DFT results

r²SCAN predicts that an isolated 0.68 nm thick (110) slab of MoSi2 (I4/mmm) (thickness: 3 atomic layers, adsorbate: Cl (ordered, top side only), coverage: 5.6 atoms/nm²) has an adsorption height of Cl relative to the highest film atom of 2.37 angstrom and a minimum distance between adsorbed Cl and its nearest Mo neighbor of 2.37 angstrom.